Simulation summary

Compound	Case	Method	Remark	Result
bare Ru(0001) slab	H2O adsorbed on a full inhibitor layer of benzenethiol (bound by PhSH → C6H5S* + ½ H2; 1.9 per nm²), 1.57 nm² surface unit cell	r2SCAN+rVV10	this method missed its lab check on layers' densities and losses	molecular adsorption energy (negative if bound) -0.39 eV
bare W(110)	reaction LaCp3 → C15H14La* + H* (by C-H scission; LaCp3 = tris(cyclopentadienyl)lanthanum) at a full inhibitor layer of (dimethylamino)trimethylsilane (bound by SiMe3(NMe2) → SiC5H14N* + ½ H2; 2.0 per nm²), less one molecule per cell,, 1.48 nm² cell, gas at 10 Pa	transition-state theory on optB88-vdW//r2SCAN+rVV10	not checked against measurements; a higher saddle may lie on the way; an unconfirmed saddle; with estimated vibrations	log10 of net reaction events per site per second at 150 °C, disregarding competing reactions 4.1; log10 of net reaction events per site per second at 250 °C, disregarding competing reactions 4.1; log10 of net reaction events per site per second at 350 °C, disregarding competing reactions 4.1
bare TiN(100)	reaction [C3H3N2]* + Ru(EtCp)2 → EtCp* + [C3H3N2]Ru(EtCp)* (Ru(EtCp)2 = bis(ethylcyclopentadienyl)ruthenium) at a full inhibitor layer of imidazole (bound by imidazole → C3H3N2* + ½ H2; 3.9 per nm²), 1.78 nm² cell	rev-vdW-DF2//r2SCAN+rVV10	not checked against measurements; other bonds change too	ΔE_rxn (separated reactants → adsorbed products) -0.24 eV
aminated monoclinic HfO2(001), with 3.8 bridging NH2 and 3.8 bridging OH per nm²	reaction N-H* + RuO4 → N-RuO3(OH)* (with one of the surface's N pulled off it and onto the Ru in the product's settled form), 1.06 nm² cell	r2SCAN+rVV10	not checked against measurements; the slab has a lower form	adsorbed-product state energy with respect to the isolated reactants (with annealing of the surface) -1.12 eV
amorphous Al₂O₃ with 7.2 OH/nm²	reaction butanal → butanal* (bound by its C and its O, with one of the surface's OH pulled off it and onto the C in the product's settled form), 1.11 nm² surface unit cell	r2SCAN+rVV10	not checked against measurements; one patch of a glass that a learned potential made; the slab has a lower form	adsorbed-product state energy with respect to the isolated reactants (with annealing of the surface) -1.04 eV
amorphous SiO₂ surface with 4.1 F atoms per nm²	reaction F* + Hf(MeCp)2Me(OMe) → Me* + Hf(MeCp)2F(OMe) (Hf(MeCp)2Me(OMe) = methoxo(methyl)bis(methylcyclopentadienyl)hafnium), 1.45 nm² surface unit cell	rev-vdW-DF2//r2SCAN+rVV10	r2SCAN+rVV10 missed its lab check on barriers; a lower path may exist; one patch of a glass that a learned potential made; the slab has a lower form	ETS − E(separated reactants) 0.41 eV
bare Mo(110) slab	reaction Ru(cymene)(chd) → C16H21Ru* + H* (by C-H scission; Ru(cymene)(chd) = (1,3-cyclohexadiene)(p-cymene)ruthenium), 1.12 nm² surface unit cell	rev-vdW-DF2//r2SCAN+rVV10	r2SCAN+rVV10 missed its lab check on barriers; crowded by its periodic images	ETS − E(separated reactants) -3.16 eV
bare Cu(111) slab	reaction Hf(NMe2)4 → C8H23HfN4* + H* (by C-H scission; Hf(NMe2)4 = tetrakis(dimethylamido)hafnium) at a full inhibitor layer of butyltrihydroxysilane (bound by Si(nBu)(OH)3 → SiC4H11O3* + ½ H2; 5.4 per nm²), less one molecule per cell,, 1.48 nm² surface unit cell	r2SCAN+rVV10	not checked against measurements; from a constrained structure, not a true saddle; the inhibitors move aside, over an unknown barrier; the reference layer relaxed to a lower form	ETS − E(separated reactants) 3.01 eV; energy barrier with respect to the adsorbed state 3.65 eV
bare Co(0001) slab	reaction CoCp2 → C10H9Co* + H* (by C-H scission; CoCp2 = bis(cyclopentadienyl)cobalt) at a full inhibitor layer of acetic acid (bound by AcOH → C2H3O2* + ½ H2; 6.8 per nm²), less one molecule per cell,, 1.47 nm² surface unit cell, gas-phase pressure of 10 Pa	transition-state theory on rev-vdW-DF2//r2SCAN+rVV10	not checked against measurements; its electronic state is in doubt; the inhibitors move aside, over an unknown barrier; with estimated vibrations	Arrhenius Ea of the reaction from the adsorbed state at 250 °C 1.00 eV; common logarithm of the forward reaction rate coefficient (per second, from the adsorbed state) at 250 °C 1.6
amorphous Si₃N₄ with surface densities of 4.3 NH₂ and 4.3 NH per nm²	reaction N-H* + Ir(acac)3 → N-Ir(acac)2* + Hacac (Ir(acac)3 = tris(acetylacetonato)iridium), 2.33 nm² surface unit cell	rev-vdW-DF2//r2SCAN+rVV10	not checked against measurements; its edge-sharing tetrahedra may be unusually reactive; one patch of a glass that a learned potential made; the slab has a lower form	ΔE_rxn (separated reactants → adsorbed products) -0.11 eV; overall energy change of reaction from isolated reactants to isolated products 1.07 eV; ΔE_des (gaseous product) 1.18 eV
disordered RuO2 layer on Ru(0001), with 3.8 OH per nm² (a model of ruthenium's native oxide)	reaction [C4H9S]* + MoCl5 → Cl* + [C4H9S]MoCl4 at a full inhibitor layer of butanethiol (bound by BuSH + OH* → C4H9S* + H2O; 3.8 per nm²), 1.57 nm² cell	rev-vdW-DF2//r2SCAN+rVV10	not checked against measurements; an unconfirmed saddle; its electronic state is in doubt; one patch of a glass that a learned potential made	ETS − E(separated reactants) -0.76 eV
amorphous WO3 with 4.1 OH per nm² (a model of tungsten's native oxide), carrying the product of O-H* + Ru(acac)2(CO)2 → O-Ru(acac)(CO)2* + Hacac	reaction Ru(acac)(CO)2* + H2 → RuH(CO)2* + Hacac, 1.46 nm² surface unit cell	r2SCAN+rVV10	one patch of a glass that a learned potential made; the precursor's own reaction is doubtful	transition-state Bader charge of the reacting Ru atom 1.21 e
hydroxylated m-ZrO₂(1̄11) slab carrying 4.5 bridging OH per nm²	reaction [C2H5O]* + Ru(tmm)(CO)3 → [C2H5O]Ru(tmm)(CO)2* + CO (Ru(tmm)(CO)3 = tricarbonyl(trimethylenemethane)ruthenium) at a full inhibitor layer of ethanol (bound by EtOH + OH* → C2H5O* + H2O; 4.5 per nm²), 1.33 nm² surface unit cell	r2SCAN+rVV10	an unconfirmed saddle	reacting Ru–O bond distance at the saddle point 3.62 Å; reacting Ru–C bond distance at the saddle point 2.79 Å
distorted bare cubic TaN(100) surface	reaction Ru(chd)(CO)3 → C9H7O3Ru* + H* (by C-H scission, on the surface's metal atoms; Ru(chd)(CO)3 = tricarbonyl(1,3-cyclohexadiene)ruthenium), 1.54 nm² surface unit cell	optB88-vdW//r2SCAN+rVV10	not checked against measurements; a structure isn't fully relaxed; its electronic state is in doubt; other bonds change too; the ideal slab's distortion is peculiar to this cell	ΔE_rxn (separated reactants → adsorbed products) -2.64 eV
clean tetragonal W₂N(001) with a β-Mo₂N-type structure	reaction Hf(NMe2)4 → Hf(NMe2)3* + NMe2* (Hf(NMe2)4 = tetrakis(dimethylamido)hafnium), 1.46 nm² surface unit cell	r2SCAN+rVV10	the saddle may be that of another motion; the slab has a lower form	dTS(Hf–N) of the bond cleaved in the reaction 3.45 Å; minimum possible magnitude of the transition state's imaginary frequency 143 cm⁻¹